DFT results

We ran r2SCAN+U on Sr3MgV12O32 (space group C2/m) (remark: the magnetic order is undecided) and found that its magnetic moment is 0.08 μB per atom.

We ran the study of doping limits (r2SCAN+rVV10, against HSE06's band edges) on Bi<sub>3</sub>InSe<sub>6</sub> (space group Pm, monoclinic) and found that its lowest Fermi level attainable by p-type doping, referenced to the VBM is -0.01 eV, its n-type doping limit below the conduction band minimum is 0.01 eV and its max(n-type doping limit below CBM, p-type doping limit above VBM) is 0.01 eV.

We ran r2SCAN+rVV10 on orthorhombic MoRuP (without spin polarization) and found that its crystal density is 9.45 g/cm3, its cohesive energy is 5.98 eV per atom and its DOS at E<sub>F</sub> is 0.777 per eV per atom.

We ran r2SCAN on NbCd<sub>8</sub>Zn<sub>7</sub>Si<sub>16</sub>P<sub>32</sub> (space group I-4, tetragonal) and found that its bulk modulus K is 88 GPa.

We ran PBEsol on bismuth oxytelluride (space group I4/mmm, tetragonal) and found that its crystal density is 9.65 g/cm3, its E<sub>hull</sub> (compound itself excluded from the hull) is -42 meV atom⁻¹ and its DOS at E<sub>F</sub> is 0.04 per eV per atom.

When Li<sub>3</sub>HoP<sub>2</sub> (space group P-3m1, trigonal) is calculated with the study of doping limits (r2SCAN, against HSE06's band edges), the n-type doping limit below the conduction band minimum is -0.46 eV and the lowest Fermi level attainable by p-type doping, referenced to the VBM is -0.82 eV.

We ran r2SCAN+U on Pt<sub>2</sub>CrTaO<sub>8</sub> (space group Immm, orthorhombic) and found that its largest atom-resolved magnetic moment is 2.42 μ_B, its magnetization is 0.00 T and its min(E<sub>non</sub>-FM) − E<sub>FM</sub> is -9 meV per magnetic atom.

When CdAlON (space group Pca2<sub>1</sub>, orthorhombic) is calculated with HSE06, the theoretical energy band gap is 2.43 eV.